DFT results

zircon-type dysprosium vanadate was studied in PBE+U, where its isotropic shear modulus equals 49.9 GPa, its isotropic Young's modulus equals 133 GPa, its isotropic Poisson's ratio equals 0.329, its elastic constant C11 equals 230 GPa, its elastic constant C12 equals 45.1 GPa and its elastic constant C13 equals 83.0 GPa. Experimentally, it has a C11 of 242 GPa (tetragonal I4_1/amd, 298 K, Brillouin scattering) and a C12 of 50 GPa (tetragonal I4_1/amd, 298 K, Brillouin scattering).